We ran RPBE on the vacancy-zinc pair (V(Au)–Zn(Au)) in Au (in the lowest form on its migration path) (remark: a rival form or path lies close; the same calculation in PBEsol missed its lab check) and found that its relaxation volume is -10.5 Å^3.

When the aqueous conversion of [Ti(C2H3O2)2(OH)3]⁻ (distorted octahedral, singlet, ligand bound by 3 carboxyl O) to [TiO(C2H3O2)2(OH)(H2O)2]⁻ (octahedral, singlet, ligand bound by 2 carboxyl O) (balanced by liquid water; ligand, in any protonation state: acetate) is calculated with ωB97M-V/SMD//B3LYP-D4 with no outer waters (remark: not checked against measurements), the standard Gibbs free energy change at 25 °C is 15.3 kJ/mol.

When Cu(2 ML)/Mo(110) (pseudomorphic) is calculated with r2SCAN+rVV10 (remark: the added element's arrangement is assumed), the vacuum work function is 4.3 eV.

When a Si atom (in SiH2; bonded to 2 H, and to 2 O of the surface) of the adsorbed product of the step SiH3* → SiH2* + H* (earlier: SiH3(NiPr2) dissociates at its bond to NiPr2) on clean (101̄0) surface of wurtzite ZnO (coverage 0.75 per nm²) is calculated with PBEsol ΔSCF on r2SCAN+rVV10 geometries (remark: its lab check passed, but had no case like this; the product may have lower forms), the BE(Si 2p3/2) relative to E_vac of the surface prior to adsorption (single-line experimental calibration) is 106.38 eV.

When a substitutional fluorine impurity at the oxygen site in distorted-rutile NbO₂ in I4₁/a (on the 16f site with 3 Nb neighbours at a mean 2.08 Å) is calculated with HSE06 (remark: a lower state may be missing; may be too shallow; this method missed its lab check on levels), the photoluminescence linewidth at 300 K for recombination of a valence-band hole with the defect in charge state 0 is 0.49 eV.

We ran HSE06 on the tungsten-carbon pair (W(Hf)–C(O)) in HfZrO₄ in Pc (polar orthorhombic phase, Hf and Zr in alternate (001) planes, charge +1, spin 1/2, on the O site with 2 Hf and 1 Zr at a mean 2.11 Å, about C1 symmetry, nucleus: O with 1 Hf at 2.14 Å, 2 Zr at 2.17 to 2.30 Å, 1 W at 2.18 Å and 1 O at 2.44 Å, 2.59 Å from the atom with the most spin) (remark: this charge is never the stable one) and found that its ¹⁷O A-tensor eigenvalue of smallest magnitude is -20.5 MHz, its principal component of A(¹⁷O) with the second-largest magnitude is -21.0 MHz, its ¹⁷O HFC principal value A_ii (greatest in magnitude) is -53.9 MHz and its A_iso^core(¹⁷O) is 8.37 MHz.

We ran ωB97M-V/SMD//B3LYP-D4 with no outer waters on aqueous [Ga(NO3)3(H2O)3] (octahedral, singlet, ligand bound by 3 O; ligand, in any protonation state: nitrate) and found that its IAO charge on Ga is 1.32 e, its IAO fragment charge averaged over the NO₃ ligands is -0.64 e, its mean net charge per inner-sphere water molecule in the intrinsic atomic orbital basis is 0.20 e and its IAO charge on the most positive H is 0.452 e.

We ran BEEF-vdW on rescaled rev-vdW-DF2 geometries on H migration toward the Si/Ti-terminated (210) face of TiSi from just beneath it (axes b < c < a, 1.0 H atoms/nm², from its most stable site up to 2.15 Å deep to that on the surface) (remark: not checked against measurements) and found that its overall activation energy (no ZPE) is 0.39 eV.